Calculations on NiAuCu2In2 (space group P-6m2, hexagonal) with PBE yield a density of 10.21 g/cm³, a mean distance to the nearest neighbour of 2.607 Å, a lattice constant a of 4.556 Å, a lattice constant c of 5.542 Å and a mean distance from the Au site to its 11 nearest neighbours of 2.870 Å.
Calculations on Nb2W5 (space group C2/m) (+2% uniaxial strain along [100]) with PBEsol yield a lattice constant a of 9.731 Å, a lattice constant b of 4.467 Å, a lattice constant c of 5.249 Å, a density of 16.17 g/cm³, a mean distance to the nearest neighbour of 2.734 Å and a shortest distance from Nb to its first shell of neighbours of 2.737 Å.
With MACE-MPA-0 (machine-learned potential), we obtain for TiCu (space group P3m1, trigonal) a lowest optical phonon at the zone centre (negative if imaginary) of 46.26 cm⁻¹.
With PET-MAD-S 1.6 (machine-learned potential), we obtain for V2GaO4 (space group Fd-3m) (+2% biaxial strain in the (110) plane) an energy relative to the unstrained cell of 6.886 meV/atom and a mean in-plane stress, positive in tension of 5.614 GPa.
With r²SCAN, we obtain for Sc2ZnSi (space group P4/mmm, tetragonal) a density of states within about 0.2 eV of the Fermi level of 0.609 states/eV per atom and a mean Fermi velocity of 3.155 10⁵ m/s.
With PBEsol, we obtain for K2AgMnF6 (space group Fm-3m, cubic) a volume of 15 Å³/atom.
Calculations on Cu2In2SnSb (space group P-4m2, tetragonal) (+4.5% (001) biaxial strain) with PBEsol yield a lattice constant a of 4.703 Å, a lattice constant c of 6.091 Å, a density of 7.362 g/cm³, a mean distance to the nearest neighbour of 2.797 Å, a shortest distance from In to its first shell of neighbours of 2.813 Å and a longest distance from In to its first shell of neighbours of 2.813 Å.
With PBE, we obtain for Sc2Ba2CuO6 (space group I4/mmm, tetragonal) an energy of formation of -2.4 eV/atom.
With LAK, we obtain for Y2O2Se (space group P-3m1, trigonal) (+2% [0001] uniaxial strain) a mean electron mass of 0.67 m_e.
Calculations on Ba2ScSbS6 (space group Fm-3m, cubic) with PET-OMat-S (machine-learned potential) yield a lowest optical phonon at the zone centre (negative if imaginary) of -101.6 cm⁻¹.
Calculations on Fe9Cu3C5 (space group P-62m, hexagonal) with PBE yield a largest spin moment on one atom of 1.440 μB.
Calculations on 2H-AlN with PBE yield a density of 3.201 g/cm³, a mean distance to the nearest neighbour of 1.902 Å, a lattice constant a of 3.129 Å, a lattice constant c of 5.016 Å and a shortest distance from Al to another atom of 1.902 Å. In experiments on it, the density is 3.26 g/cm³ (point group 6mm) and a = 3.11, c = 4.98 Å (wurtzite).
Calculations on WMoS3Te (space group P3m1, trigonal) (+3% (0001) biaxial strain) with PBE+D3(BJ) yield a volume of 20 Å³/atom.
Calculations on B2 NiAl (space group Pm-3m) (+1% uniaxial strain along [111]) with PBEsol (remark: without LO-TO splitting) yield a top optical phonon of 305 cm-1.
With PBEsol, we obtain for RbLaPdO3 (space group Imm2) a volume of 16 Å³/atom.
Calculations on KO3Cl phase II (space group R3m, rhombohedral) (with the lattice vectors of KO3Br) with PBEsol yield a static permittivity of 7. When unstrained KO3Cl (P21/m) is measured, the static permittivity is 5.1 (293 K).